Task: estimate the LAK on r2SCAN geometries result for an H on metal at an O vacancy holding two H (charge +2) in amorphous InGaZnO4 of low density (4.75 g/cm³) (remark: such values missed their lab check, which had only other elements; a learned potential made the glass; some sites include a lasting rearrangement of the glass).
Answer: mean abs(C_Q) for ²H over 8 sites 0.067 MHz, ²H nuclear quadrupole coupling constant C_Q (absolute value, minimum over 8 sites) 0.040 MHz, ²H nuclear quadrupole coupling constant C_Q (absolute value, maximum over 8 sites) 0.086 MHz and ²H NQCC (C_Q) magnitude scatter (1σ, N = 8 sites) 0.017 MHz

Task: estimate the r²SCAN result for an H on metal at an O vacancy holding one H (charge -1; with two electrons trapped on metals) in amorphous In-Ga-Zn oxide (In:Ga:Zn = 1:1:2) (remark: such values missed their lab check, which had only other elements; a learned potential made the glass; most sites may ionize in a larger cell; most sites include a lasting rearrangement of the glass; most sites are probably less stable than at charge +1).
Answer: mean abs(C_Q) for ²H over 13 sites 0.066 MHz, ²H nuclear quadrupole coupling constant C_Q (absolute value, minimum over 13 sites) 0.046 MHz, ²H nuclear quadrupole coupling constant C_Q (absolute value, maximum over 13 sites) 0.082 MHz, ²H NQCC (C_Q) magnitude scatter (1σ, N = 13 sites) 0.011 MHz, size of the quadrupole coupling C_Q of ²H (mean over the 4 sites where it's bonded to 1 Ga and 1 Zn) 0.073 MHz and size of the quadrupole coupling C_Q of ²H (mean over the 4 sites where it's bonded to 1 In and 1 Zn) 0.065 MHz

Q: What does r²SCAN give for an H on metal at an O vacancy holding two H (charge 0) in amorphous mixed oxide of indium, gallium and zinc in the atomic proportions 1:3:2 (remark: such values missed their lab check, which had only other elements; a learned potential made the glass; some sites aren't minima in HSE06; some sites include a lasting rearrangement of the glass)?
A: The mean abs(C_Q) for ²H over 12 sites is 0.075 MHz, the ²H nuclear quadrupole coupling constant C_Q (absolute value, minimum over 12 sites) is 0.039 MHz, the ²H nuclear quadrupole coupling constant C_Q (absolute value, maximum over 12 sites) is 0.098 MHz and the ²H NQCC (C_Q) magnitude scatter (1σ, N = 12 sites) is 0.017 MHz.